Calculated properties

When a substitutional As impurity at the Sn site in hexagonal Mn3Sn [P63/mmc, #194] (1-in-6 replacement) is calculated with PBEsol+DMFT, the max. long-lived d moment (PM state) is 2.006 Bohr magnetons and the maximum short-time (τ = 0) d-shell moment is 2.679 Bohr magnetons. We ran SG4 on an orthorhombic BaInP(100) slab [Pnma, #62] (slab thickness = 11.4 Å) and found that its calculated energy gap is 0.00 eV. We ran HSE06+D3(BJ) on a neutral vacant S site (site 2 of 3) in trigonal ordered SnS1.2Se0.8 [P-3m1, #164] (45-atom simulation cell, with respect to the elemental phases) (remark: doubtful: it includes the strain energy of another functional's geometry) and found that its formation energy is 1.92 eV. When a substitutional La impurity at the Y site in hexagonal CaYPd4Al2 [P-6m2, #187] (1-in-4 replacement) is calculated with HSE, the energy of substitution is 0.39 eV. When triclinic ordered Mg0.25Hg0.25Zn0.5Te0.75Se0.25 [P1, #1] is calculated with vdW-DF2 (remark: doubtful: it includes the strain energy of another functional's geometry), the formation energy is -0.50 eV atom⁻¹. When a neutral vacant Mg site (site 2 of 2) in triclinic ordered Mg0.4Cd0.2Zn0.4Se [P1, #1] (cell size N_atoms = 30) is calculated with GGA-PBEsol (remark: doubtful: the moment doesn't fit the electron count, so bands are partly filled on this k-mesh), the total spin moment ms of the cell is 1.174 Bohr magnetons and the highest spin moment of any atom is 0.208 Bohr magnetons. We ran GGA-PBEsol on a substitutional Ir impurity at the Cu site in 2H-YCuO2 (25% Ir doping) (remark: doubtful: the moment doesn't fit the electron count, so bands are partly filled on this k-mesh) and found that its calculated maximum bandgap in the neighbourhood of the Fermi energy is 0.668 eV and its calculated E_LUMO − E_HOMO is 0.000 eV. When undoped YCuO2 (phase not stated) is measured, the optical gap is 3.5 eV. We ran GGA-PBEsol on Pt substituting for Rh in RhCoNiAl3 [P4mm] (1 in 4) and found that its near-Fermi-level density of states (DOS, window half-width ≈ 0.4 eV) is 0.448 states/eV per atom, its spin polarization near the Fermi level is 4.03 % and its highest spin moment of any atom is 0.492 Bohr magnetons. When an orthorhombic TiRh6Al5(010) slab [Cmmm, #65] (slab thickness = 19.0 Å) is calculated with r²SCAN, the electron work function is 4.97 eV. We ran PET-OMat-S (machine-learned potential) on trigonal Rh3NiAl6 [P3m1, #156] and found that its elastic stiffness coefficient c44 is 56.91 GPa, its Poisson's ratio (Hill) is 0.319, its longitudinal sound velocity vl (polycrystalline) is 6.117 km s⁻¹, its S-wave velocity of the polycrystalline material is 3.156 km s⁻¹ and its θD^el is 424.7 K. When a substitutional Al impurity at the Co site (site 3 of 3) in tetragonal Co3Pt2Pd2Ni [P-4m2, #115] (1-in-12 replacement) is calculated with r²SCAN, the energy of substitution is -2.11 eV. When a hexagonal ordered Hf0.5Zr0.5B2(11-20) slab [P6/mmm, #191] (slab thickness = 6.3 Å) is calculated with optB88-vdW, the near-Fermi-level density of states (DOS, window half-width ≈ 0.2 eV) is 0.415 states/eV per atom. We ran GGA-PBEsol on monoclinic Ga2AlAsTeS2 [Cm, #8] and found that its compression modulus is 44 GPa. When a substitutional Ge impurity at the Si site (site 2 of 2) in tetragonal CaZrIr4Si4 [P4/mmm, #123] (1-in-16 replacement) is calculated with PET-MAD-S 1.6 (machine-learned potential), the energy of substitution is 0.69 eV. We ran PET-OMat-S (machine-learned potential) on a rhombohedral Sc2SiSe(10-10) slab [R-3m, #166] (slab thickness = 10.9 Å) and found that its E_surf is 1.42 J/m^2. When tetragonal Zr4NS [I41md, #109] is calculated with GGA-PBEsol, the V/N is 18.1 A^3/atom.